{"formula": "elementary step *SiI + *H → *HI + *Si on the Si-terminated (011) surface of IrSi (b < a < c setting)", "xc": "harmonic transition-state theory on optB88-vdW//rev-vdW-DF2", "remark": "the same calculation in rev-vdW-DF2 missed its lab check on barriers; an adsorbate has partly split; no saddle, and the path may rise further", "log10 of the forward reaction rate per site in s⁻¹ at unit coverages and 200 °C": 0.3, "log10 of the forward reaction rate per site in s⁻¹ at unit coverages and 300 °C": 2.6, "log10 of the forward reaction rate per site in s⁻¹ at unit coverages and 400 °C": 4.2}
{"formula": "Ge(001) surface with a 2×1 surface unit cell and H termination", "case": "reaction SiCl2(g) + H* → SiHCl2* (insertion in a surface bond) at a surface Ge atom, periodic surface cell, 2.56 nm²", "xc": "transition-state theory on r2SCAN+rVV10", "remark": "not checked against measurements", "common logarithm of the barrier-crossing frequency per free site, in s⁻¹, from the gas at 1 Torr and 300 °C": 1.9, "common logarithm of the barrier-crossing frequency per free site, in s⁻¹, from the gas at 1 Torr and 400 °C": 1.9, "common logarithm of the barrier-crossing frequency per free site, in s⁻¹, from the gas at 1 Torr and 500 °C": 1.9, "log10(k/s⁻¹) from the adsorbed state at 300 °C": 7.4, "log10(k/s⁻¹) from the adsorbed state at 400 °C": 8.2, "log10(k/s⁻¹) from the adsorbed state at 500 °C": 8.8}
{"formula": "beta-silicon nitride", "case": "P_Si, total magnetic moment 1 μB for q = -2 and 0 μB for q = -3", "xc": "HISS + one-dimensional multiphonon theory with HSE06 coupling", "remark": "it has rearranged away from the named sites; one charge is never the lowest (negative U); the repulsion is overstated; such values missed their lab check badly, and real capture can be far faster", "electron-capture cross section of the -2 charge state at 300 K, direct multiphonon process [cm²]": 3.4e-20}
{"formula": "H2O adsorbed on bare β-Mo2N(001)", "case": "coverage 0.69 per nm², intact", "xc": "r2SCAN+rVV10", "remark": "the surface is metastable, as it has a lower form", "shortest bond from adsorbate O to surface Mo [Å]": 2.28, "largest adsorption-induced change in O-H bond length [Å]": 0.009}
{"formula": "Si(111):H with one H per top Si", "case": "etch step (*Si)GeHF2 + H2O(g) → *SiH + GeHF2(OH)(g) (H2O breaking the last Ge-Si back bond), 1.15 nm^2 surface supercell", "xc": "r2SCAN+rVV10", "remark": "not checked against measurements", "adsorption energy of the reactant in the initial state, negative when bound [eV]": -0.30, "net reaction energy including product desorption, relative to the separated reactants [eV]": 0.12, "ΔE_rxn (separated reactants → adsorbed products, before desorption) [eV]": -0.07, "desorption energy of the gaseous reaction product [eV]": 0.19}
{"formula": "clean Rh(111)", "case": "C atom (bonded to 3 H and N; one of 6 alike) of intact adsorbed SiH(NMe2)3, surface coverage 1.01 nm⁻²", "xc": "r2SCAN on r2SCAN+rVV10 geometries", "remark": "partly dissociated, with a bond stretched by over 18%; at best metastable, as a reacted form is lower", "ground-state Bader charge of C [e]": 0.28, "net Bader charge of the core-ionized carbon atom, core-hole charge included [e]": -0.79, "increase in the adsorbate's Bader electron population with the core hole (an overestimate of the charge transfer)": 0.57, "spread of the C 1s initial-state shifts across like atoms (highest minus lowest) [eV]": 0.38}
{"formula": "amorphous In-Ga-Zn oxide (In:Ga:Zn = 1:3:2)", "case": "O atom (bonded to 1 In, 1 Ga and 1 Zn at 1.79 to 2.12 Å), defect-free, quenched sample 5", "xc": "HSE06 on r2SCAN geometries", "remark": "such values missed their lab check; a learned potential made the glass", "¹⁷O QCC (C_Q) [MHz]": 5.85}
{"formula": "Al3Sc (scandium trialuminide)", "sg": "Pm-3m", "case": "molybdenum diffusing by the vacancy mechanism, substituting for Al, as a complex with a vacant Al site", "xc": "RPBE on r2SCAN geometries", "remark": "not checked against measurements; activation energies built on it missed their lab check", "migration barrier in all three dimensions [eV]": 1.90, "E_saddle,max (solute hops) − E_min (solute–vacancy pair) [eV]": 1.90}